Simulation summary

At the HISS level, Cd7Se6Te (R3m) shows a calculated max. energy gap near E_F of 1.140 eV and a calculated E_LUMO − E_HOMO of 1.140 eV. According to LDA, the (11-20) surface plane of GaHgSbTe (No. 160) (film 4.4 angstroms in thickness) has an electron affinity χ of 4.2 eV. At the BEEF-vdW level, VW3Ir4 (Imm2) shows an average volume per atom of 15 Å³ per atom. At the AM05 level, a strontium dopant on a lanthanum site (7-fold site) in X1-La2SiO5 (1 in every 8 substituted) shows a net spin magnetization integrated over the cell of 1 μ_B and a largest atomic spin magnetic moment of 0.560 μ_B. At the HSE level, Cu2MgSiTe2S2 (No. 31) shows an alloy formation enthalpy from the Pmn21 parent compounds MgCu2SiS4 and MgCu2SiTe4 of 56.80 meV atom⁻¹. According to r²SCAN, a neutral platinum vacancy defect (next to 5 Pt and 5 Ti) in Pt5Ti3 (No. 123) (32-atom host supercell) has a DOS within ~0.4 eV of E_F of 0.579 states/eV per atom. According to r²SCAN, a neutral titanium-on-indium antisite in InTi3N2 (No. 194) (48-atom host supercell) has a DOS within ~0.4 eV of E_F of 0.528 states/eV per atom. According to optB88-vdW, a neutral antimony-on-iridium antisite in IrLaSbO (No. 129) (32-atom host supercell) has a DOS within ~0.4 eV of E_F of 0.314 states/eV per atom. At the HSE level, a slab model of the (110) surface of VTlCs2F6 (about 13 Å thick, with bromine in place of the outermost fluorine) shows a net spin moment of 0.2 μ_B/atom. According to r²SCAN+D3(BJ), an iodine dopant on a tellurium site (site 2 of 2) in mitrofanovite Pt3Te4 (1 in every 16 substituted) has a lattice parameter along the a axis of 3.995 Å, a cell parameter along the c axis of 36.08 Å, a mean dopant–neighbour distance over the 3 closest atoms of 2.780 Å and a per-atom volume change ΔV/V_0 of 0.707 %. According to LDA, the (010) surface plane of ordered InAs0.25Sb0.75 (No. 12) (film 10.4 angstroms in thickness) (remark: doubtful: it includes the strain energy of another functional's geometry) has a surface energy γ of 0.6 J/m2. According to r²SCAN, the (010) surface plane of Ni3Pd (No. 12) (film 6.4 angstroms in thickness) has a workfunction of 4.4 eV.